First-principles data

ScZrNi4Ga2 (Amm2)
functional: r²SCAN
calculated band gap: 0.0 eV